{"formula": "model native oxide of W: a-WO3, 4.1 OH nm⁻²", "case": "reaction O-H* + Ru(EtCp)2 → O-Ru(EtCp)* + EtCpH (Ru(EtCp)2 = bis(ethylcyclopentadienyl)ruthenium) at a full inhibitor layer of acetic acid (bound by AcOH + OH* → C2H3O2* + H2O; 3.4 per nm²), less one molecule per cell,, 1.46 nm² cell", "xc": "r2SCAN+rVV10", "remark": "not checked against measurements; one patch of a glass that a learned potential made", "reaction energy (from the separated reactants to the adsorbed products) [eV]": 0.04}
{"formula": "the Σ13 (0001) twist grain boundary in hcp Ru", "xc": "r2SCAN", "remark": "not checked against measurements", "work of separation [J/m²]": 4.53}
{"formula": "amorphous In-Ga-Zn-O (In:Ga:Zn = 4:2:3)", "case": "In atom (bonded to 5 O; 2.50 Å from the defect) at an O vacancy holding two H (charge +2; as one H on metal and a hydroxyl; the missing O was bonded to 2 In and 2 Ga; nearest metals Ga at 1.8 Å, Ga at 2.2 Å, In at 2.4 Å, In at 2.5 Å and Zn at 3.5 Å)", "xc": "r2SCAN", "remark": "not checked against measurements; a learned potential made the glass; without the cell's charged background, about 0.2 eV higher per unit of positive charge; with the core hole its sign may differ", "initial-state In 1s binding-energy shift (relative to its element's mean in the defect-free film) [eV]": 0.31, "initial-state In 1s binding-energy shift (relative to the same atom without the defect) [eV]": 0.24}
{"formula": "SiBrI3 adsorbed on Si-terminated Mo3Si(110)", "xc": "detailed balance with unit sticking on rev-vdW-DF2", "remark": "this method missed its lab check on binding energies", "log10 of the desorption rate constant in s⁻¹ (200 °C)": -8.2, "log10 of the desorption rate constant in s⁻¹ (300 °C)": -3.8, "log10 of the desorption rate constant in s⁻¹ (400 °C)": -0.7}
{"formula": "a-HfO2 with an OH site density of 6.7 sites/nm²", "case": "reaction C3H9OSi* + H2O → C3H10OSi + OH* at a full inhibitor layer of chlorotrimethylsilane (bound by SiMe3Cl + H* → SiC3H9* + HCl; 2.5 per nm²), 1.19 nm² cell, gas at 10 Pa", "xc": "transition-state theory on optB88-vdW//r2SCAN+rVV10", "remark": "r2SCAN+rVV10 missed its lab check on layers' densities and losses; one patch of a glass that a learned potential made", "log10 of the net rate per site in s⁻¹, ignoring competing reactions (150 °C)": -0.8, "log10 of the net rate per site in s⁻¹, ignoring competing reactions (250 °C)": -0.5, "log10 of the net rate per site in s⁻¹, ignoring competing reactions (350 °C)": -0.4, "log10 of the net rate per site in s⁻¹, ignoring competing reactions (450 °C)": -0.2}
{"formula": "Si", "sg": "Fd-3m", "case": "under a constant hydrostatic tension of 2 GPa, in tension along [100], other stresses relaxed, stress and strain counted from the hydrostatic state", "xc": "r2SCAN", "volume change (at 30% tensile strain) [%]": 20.1, "volume change (at 32.5% tensile strain) [%]": 19.4}
{"formula": "reaction Al(hfac)(CH3)* → Al(CH3)* + hfac* on Cu(111)", "case": "hfac: hexafluoroacetylacetonate", "xc": "rev-vdW-DF2", "remark": "this method missed its lab check; the top lies below the separated reactants or products", "activation barrier from the adsorbed reactant [eV]": 1.60}
{"formula": "gas-phase reaction Si(CH3)3(OH) → C2H6 + Si(CH3)(OH)", "xc": "ωB97M(2)//PBE0-D3(BJ)", "remark": "not checked against measurements", "reaction enthalpy at 298 K [kJ/mol]": 229.0}
{"formula": "the reaction Ni(CO)2* → Ni(CO)* + CO* on Al/Ni-terminated NiAl(110)", "xc": "r2SCAN+rVV10//rev-vdW-DF2", "remark": "this method puts whole depositions too far uphill", "reaction energy (each species adsorbed separately) [eV]": 0.39}
{"formula": "reaction TeO2Cl2(g) + e⁻ → TeOCl2⁻(g) + O(g)", "xc": "B2GP-PLYP-D3(BJ)//ωB97X-D3(BJ)", "remark": "not checked against measurements", "thermochemical threshold energy at 0 K [eV]": -0.79}
{"formula": "neutral Cr atom interacting with a neutral Tl atom in vacuum", "case": "lowest electronic state found, relative to the separate atoms", "xc": "scalar-relativistic r2SCAN", "remark": "not checked against measurements", "interaction energy (0.7 Å apart) [eV]": 770.8, "interaction energy (0.8 Å apart) [eV]": 455.2, "interaction energy (0.9 Å apart) [eV]": 282.0}
{"formula": "TiCl2Br + Cl⁺ + 2e⁻ channel in the electron ionization of gas-phase TiCl3Br", "xc": "PBE0-D3(BJ)//ωB97X-D3(BJ)", "remark": "not checked against measurements", "thermochemical threshold energy at 0 K [eV]": 16.77}